DFT results

## t-ZrO2 (101) slab in vacuum (P42/nmc, 5 cation layers), Miller indices referred to a 3.6 × 3.6 × 5.2 Å cell, 1 HF adsorbed per 45 Å² surface cell on each side
r2SCAN+rVV10 results
remark: not checked against measurements
mean d(cation–F) for 1-coordinate F at the surface: 1.95 Å
average Bader charge of surface F bonded to 1 cation: -0.73 e
⟨M–O⟩ bond length of 3-coordinated surface O atoms: 2.17 Å
average net atomic charge (Bader) of surface oxygen with 3 cation neighbors: -1.34 e
⟨M–O⟩ bond length of 4-coordinated surface O atoms: 2.22 Å
average net atomic charge (Bader) of surface oxygen with 4 cation neighbors: -1.34 e

## slab model of the orthorhombic Pca21 Hf0.5Zr0.5O2 (011) surface (free-standing, 8 cation layers), c is the polar axis, cation planes alternate between Hf and Zr, top and bottom surfaces each have 1 O replaced by 1 × 2 F per cell (37 Å²), face names follow the as-cut polarization
r2SCAN+rVV10 results
remark: not checked against measurements; the film left that phase as it relaxed, and what it became depends on the search
mean bond length of F bound to 1 cation (at the polarization's positive face): 1.91 Å
mean Bader charge of F bound to 1 cation (at the polarization's positive face): -0.70 e
⟨dM–F⟩ for μ_2-F at the positive polar surface: 2.18 Å
average Bader charge of 2-fold coordinated F on the positive polar surface: -0.80 e
⟨dM–O⟩ for μ_3-O at the positive polar surface: 2.10 Å
average Bader charge of 3-fold coordinated O on the positive polar surface: -1.29 e